compound; symmetry; system; functional; remark; result
NbHf2VC4(010); #12; slab thickness = 7.9 Å; HSEsol; -; DOS within ~0.2 eV of EF 0.212 states/eV per atom
PdCo5(10-10); #164; slab thickness = 6.6 Å; PBEsol; -; "DOS within ~0.2 eV of EF 1.157 states/eV per atom; spin polarization P close to the Fermi level -73.77 %; highest spin moment of any atom 1.961 Bohr magnetons"
Pd4PtMg(100); #65; slab thickness = 3.9 Å; HISS; -; DOS within ~0.2 eV of EF 0.432 states/eV per atom
Sn2RhLa6(10-10); #189; slab thickness = 7.3 Å; r2SCAN; -; DOS within ~0.2 eV of EF 1.071 states/eV per atom
Au6NiPd(100); #139; slab thickness = 8.1 Å; r2SCAN; doubtful; DOS within ~0.2 eV of EF 0.630 states/eV per atom
Fe2CaSiP; -; (100) film, slab thickness of about 8 Å; r2SCAN; -; "DOS within ~0.2 eV of EF 0.431 states/eV per atom; spin polarization P close to the Fermi level -14.15 %; highest spin moment of any atom 2.512 Bohr magnetons"
Rh2BaGe2(101); #139; slab thickness = 11.8 Å; HSE06; -; DOS within ~0.2 eV of EF 0.412 states/eV per atom
CoTi; #62; -; r2SCAN; -; DOS within ~0.2 eV of EF 0.858 states/eV per atom